Compound	Method	Remark	Adatom–Pt bond length (shortest) at the most stable site [Å]	Vertical adatom height in the most favourable adsorption site, referenced to the clean surface's outermost atom [Å]	Bader partial charge at the energetically preferred site [e]	Size of the adatom's Hirshfeld spin moment at its lowest-energy binding site [μ_B]	ΔE_hcp-fcc [eV]
single palladium atom on the (111) face of platinum	r²SCAN+rVV10	the program warned about an electronic state	2.57	1.93	0.15	0.00	0.175